{"compound": "SrInAlTe4", "space_group": "P4/nbm", "method": "r2SCAN+SOC", "remark": "The undoped crystal's own electrons and holes change the coefficient by 10 μV/K or more up to 10¹⁸ per cm³ at 900 K, and the second set's often at heavier doping and lower temperature too. Those values hang on the gap, and on giving electrons and holes the same relaxation time. r2SCAN usually makes a gap too narrow. HSE06 gives these bands a gap of 1.27 eV", "intrinsic carrier concentration at 600 K [cm^-3]": 3.6e+15, "intrinsic carrier concentration at 900 K [cm^-3]": 1.6e+17}